HISS + transition-state theory with a kT/h prefactor gives a regular Si-Si bond near the interface of SiO2 on Si0.5Ge0.5(001) strained to Si (1.6 Å into the Si0.5Ge0.5 from interface 1, total charge +1, reaction: Si-H-Si → Si-Si + H on a nearby anion) (remark: one path at one site in one model; not checked against measurements) a log10 k_f (k_f in s⁻¹, ZPE-corrected) at 125 °C of -8.4 and a log10 k_f (k_f in s⁻¹, ZPE-corrected) at 400 °C of 0.5.

r²SCAN ΔSCF gives the O atom (of those within 4 Å) whose 1s level changes most at an O vacancy holding two H (charge 0) in amorphous In-Ga-Zn oxide (In:Ga:Zn = 1:1:4) (remark: not checked against measurements; a learned potential made the glass; some sites include a lasting rearrangement of the glass) an average O 1s binding energy shift of 4 sites with respect to the O average in the defect-free film of -0.02 eV, an O 1s BE shift vs. the defect-free film's O mean (lowest of 4 sites) of -0.41 eV, an E_b(O 1s, highest of 4 sites) − E_b(O 1s, defect-free film mean) of 0.45 eV and a 1-standard-deviation spread of the O 1s XPS chemical shift over 4 sites of 0.36 eV.

r2SCAN predicts that an iridium-on-aluminum substitution in alpha-Al2O3 (net spin 2 μB at charge -2 and 1 μB at charge -3) (remark: one charge is never the lowest (negative U); the spin is unsure) has a total mass-weighted distortion ΔQ (-2/-3) of 11.18 amu^½ Å and a largest atom displacement on changing charge state, -2/-3 of 0.72 angstrom.

PBEsol on HSE06 geometries predicts that a copper-on-silicon substitution in 4H-SiC (4H polytype, charge 0, spin 3/2, on the hexagonal site of Si, about C3v symmetry, nucleus: Cu with 4 C at 2.01 to 2.02 Å, part of the defect and with the most spin) has a Voronoi atomic spin population ρ of 0.651 electrons.

optB88-vdW//r²SCAN+rVV10 predicts that the reaction BuPO3H2 → O2P(OH)Bu* + H* (by O-H scission; BuPO3H2 = butylphosphonic acid) on wurtzite-structure (B4) CoO(0001) with 5.7 bridging OH per nm², standing in for the native oxide of cobalt (1.40 nm² cell) (remark: not checked against measurements; this method nearly closes the oxide's gap) has an energy of the adsorbed products relative to the separated reactants, with surface annealing of -2.76 eV.

transition-state theory on rev-vdW-DF2//r²SCAN+rVV10 gives the reaction O-H* + HfCp2Me2 → O-Hf(C5H5)Me2* + CpH (HfCp2Me2 = bis(cyclopentadienyl)dimethylhafnium) at a full inhibitor layer of aniline (bound by aniline + OH* → C6H6N* + H2O; 4.2 per nm²), less one molecule per cell, on amorphous HfO2 film surface with an areal OH density of 6.7/nm² (1.19 nm² cell, gas at 10 Pa) (remark: not checked against measurements; a surface atom is drawn up, over an unknown barrier; an unconfirmed saddle; one patch of a glass that a learned potential made; with estimated vibrations) a lg(r_net / s⁻¹) per site, competing pathways excluded, T = 150 °C of -27.1, a lg(r_net / s⁻¹) per site, competing pathways excluded, T = 250 °C of -22.5 and a lg(r_net / s⁻¹) per site, competing pathways excluded, T = 350 °C of -19.3.

RPBE//r²SCAN+rVV10 predicts that the reaction Zr(CH3)3* + F* + Al(CH3)3(g) → Zr(CH3)4* + AlF(CH3)2(g) at a top Zr atom (originally bonded to 6 F) on (100) surface of β-ZrF4 (1.54 nm² cell) (remark: not checked against measurements) has a reaction energy for uptake of the ligand of 1.09 eV.

r²SCAN + harmonic transition-state theory gives diffusion of interstitial carbon in Ti in P63/mmc (in the fastest direction, within the (001) plane) (remark: this method missed its lab check on diffusivities) a log10 of the diffusion coefficient in m²/s at 100 °C of -32.6, a log10 of the diffusion coefficient in m²/s at 400 °C of -20.7, a log10 of the diffusion coefficient in m²/s at 800 °C of -15.2, an apparent activation energy of the diffusion coefficient at 400 °C of 1.98 eV and a log₁₀[D₀/(m² s⁻¹)] at 400 °C of -5.9.